Computed values

pristine W(110), surface W atom (bonded to 10 W, and to 2 Cl of the adsorbate; 0.1 Å above the adsorbate-free surface's top heavy atom) beside the adsorbed product of the step TiCl2* → TiCl* + Cl* (earlier: TiCl4 dissociates at its bond to Cl, then the fragment gives Cl to the face), surface coverage 0.88 nm⁻²; r2SCAN on r2SCAN+rVV10 geometries (remark: the product may have lower forms); Bader charge on W in the ground state: 0.23 e; Bader charge of W with the core hole (hole charge included): -0.30 e